According to r2SCAN, As substituting for Si at the coincidence interface of Si-terminated NiSi2(111) with N-terminated TiN(111) (substituting for Si 3.1 Å from the interface plane, one solute atom per 0.88 nm², matched at 7:12 surface cells, rotated by 10.9°, TiN strained by -2.8% and -2.8%) (remark: not checked against measurements; an idealized interface, with no sites tried inside the TiN) has a segregation energy relative to a substitutional site in bulk NiSi2 (negative = favorable segregation) of -0.55 eV.